Computed values

PBE+D3(BJ) run on titanium(IV) sulfide [P3̄m1], +1.5% biaxial strain parallel to (0001), zero out-of-plane strain finished: min. optical phonon freq. at Γ (imag. as negative) = 147.6 cm-1
PET-OMat-S (machine-learned potential) run on Au3Cu3Sn2 [Pm] finished: min. optical phonon freq. at Γ (imag. as negative) = 39.99 cm-1
DFT-PBEsol run on Ga₃As₂Sb [Imm2], -3% biaxial strain parallel to (100), zero out-of-plane strain finished: min. optical phonon freq. at Γ (imag. as negative) = 52.88 cm-1
optB88-vdW run on InSbSe₂Te [R3m] finished: min. optical phonon freq. at Γ (imag. as negative) = 38.83 cm-1
PBE+D3(BJ) run on trigonal tellurium, 2 GPa finished: min. optical phonon freq. at Γ (imag. as negative) = 80.49 cm-1
MACE-MPA-0 (machine-learned potential) run on Co₃Mo₃Ge₂Si [P6̄] finished: min. optical phonon freq. at Γ (imag. as negative) = 73.06 cm-1
DFT (LDA) run on PdIr₃ [Pm3̄m] finished: min. optical phonon freq. at Γ (imag. as negative) = 114.8 cm-1
DFT (LDA) run on hafnium disulphide [P3̄m1], at the lattice parameters of HfSe₂ finished: min. optical phonon freq. at Γ (imag. as negative) = 142.2 cm-1
EAM (force field) run on CuAgAu₂ [Fm3̄m] finished: min. optical phonon freq. at Γ (imag. as negative) = 91.59 cm-1
MACE-MPA-0 (machine-learned potential) run on NiSi2 [Fm-3m] finished: min. optical phonon freq. at Γ (imag. as negative) = 262.4 cm-1
CHGNet 0.3.0 (machine-learned potential) run on NbTa2O6 [P-3m1], -1.2% biaxial strain in the (0001) plane finished: min. optical phonon freq. at Γ (imag. as negative) = 85.03 cm-1
DFT (LDA) run on B11 AgZr finished: min. optical phonon freq. at Γ (imag. as negative) = 132.2 cm-1
PET-OMat-S (machine-learned potential) run on TiWAs2 [Imm2], +1% biaxial strain in the (010) plane finished: min. optical phonon freq. at Γ (imag. as negative) = 136.5 cm-1
DFT-PBEsol run on AgNi [R3̄m], +1.5% [0001] uniaxial strain finished: min. optical phonon freq. at Γ (imag. as negative) = 108.1 cm-1
DFT (LDA) run on rock-salt indium(III) arsenide, ε_biax = +1.6% in the (111) plane finished: min. optical phonon freq. at Γ (imag. as negative) = 118.8 cm-1
DFT-PBEsol run on Ni₂MgO₃ [P3̄m1], ε_biax = -1% in the (0001) plane finished: min. optical phonon freq. at Γ (imag. as negative) = 164.1 cm-1